Computed values

r²SCAN gives rhombohedral Ta2InC (R3m) a formation energy of -0.49 eV atom⁻¹.
r²SCAN predicts that rhombohedral Rb2CdSnCl6 (R-3) has a formation energy of -1.67 eV atom⁻¹.
MACE-MPA-0 (machine-learned potential) gives tetragonal Hf4RhZn (P4/mmm) a formation energy of -0.41 eV atom⁻¹.
r²SCAN gives tetragonal Mg2Y3Li (P4/mmm) a formation energy of -0.04 eV atom⁻¹.
r²SCAN predicts that hexagonal Zr3IrAu2Zn3 (P-62m) has a formation energy of -0.55 eV atom⁻¹.
GGA-PBEsol predicts that TiSn3C4 (P3m1) has a formation energy of 0.57 eV atom⁻¹.
HSE predicts that rhombohedral RbCO3 (R-3c) has a formation energy of -1.25 eV atom⁻¹.
r²SCAN+SOC predicts that tetragonal AuCu5Sn2 (I4/mmm) has a formation energy of 0.08 eV atom⁻¹.
GGA-PBEsol gives tetragonal BeCaSnSiP4 (I-4) a formation energy of -0.25 eV atom⁻¹.
GGA-PBEsol gives rhombohedral BaMgAu2 (R-3m) a formation energy of -0.64 eV atom⁻¹.
GGA-PBEsol predicts that tetragonal CuHf2Sb3 (P-4m2) has a formation energy of -0.40 eV atom⁻¹.
HSE predicts that tetragonal TaRhZn2 (P4mm) has a formation energy of -0.36 eV atom⁻¹.
DFT-LDA predicts that Cs2LaBiS4 (P2/m) has a formation energy of -1.43 eV atom⁻¹.
r²SCAN predicts that MoWO6 (P4/n) has a formation energy of -2.17 eV atom⁻¹.
TM gives tetragonal TiTaAu (P4/nmm) a formation energy of -0.27 eV atom⁻¹.
HSE gives monoclinic BaAs3 (C2/m) a formation energy of -0.75 eV atom⁻¹.
SOGGA predicts that orthorhombic Hg3BeSeTe3 (Pmm2) has a formation energy of -0.16 eV atom⁻¹.
rMS-RPBEl predicts that orthorhombic magnesium silicon nitride (Pna21) has a formation energy of -1.07 eV atom⁻¹.
OFR2 gives 1:2 ordered perovskite barium calcium tantalate a formation energy of -3.18 eV atom⁻¹.
r²SCAN gives monoclinic CGe2Pb2Si3 (C2) a formation energy of 0.37 eV atom⁻¹.
PET-MAD-S 1.6 (machine-learned potential) predicts that Nb3Ru2Cu (P4/mmm) has a formation energy of -0.11 eV atom⁻¹.
r²SCAN gives trigonal RuIrNiAl3 (P3m1) a formation energy of -0.85 eV atom⁻¹.
DFT-LDA predicts that CaCrO4 (I41/amd) (remark: doubtful: it includes the strain energy of another functional's geometry) has a formation energy of -2.85 eV atom⁻¹. As measured, it has a formation enthalpy of -1379 kJ/mol, or -2.382 eV/atom (tetragonal).
DFT-LDA gives cubic SrCaCu2 (Fm-3m) a formation energy of 0.05 eV atom⁻¹.